Formula  System  Theory  Remark  Result
clean Si(100)-p(2×2) with buckled dimers  C atom (in C6H18N3Ti; bonded to 3 H and N; C-N 1.44 Å; one of 5 alike) of the adsorbed product of the step Ti(NMe2)4 → Ti(NMe2)3* + NMe2*, surface concentration Γ = 0.85 nm⁻²  r2SCAN+rVV10  the product may have lower forms  length of the shortest carbon–hydrogen bond 1.09 angstrom; longest C–H bond length 1.10 angstrom; z coordinate relative to the highest non-hydrogen atom of the slab without adsorbate 2.2 angstrom
bare W(110) surface  C atom (bonded to 2 H and 2 C) of intact adsorbed Si(nPr)Cl3, surface concentration Γ = 0.88 nm⁻²  r2SCAN+rVV10  at best metastable, as a reacted form is lower  length of the shortest carbon–hydrogen bond 1.09 angstrom; longest C–H bond length 1.10 angstrom; min. C-C bond distance 1.52 angstrom; maximum bond distance r_max(C–C) 1.53 angstrom; z coordinate relative to the highest non-hydrogen atom of the slab without adsorbate 3.9 angstrom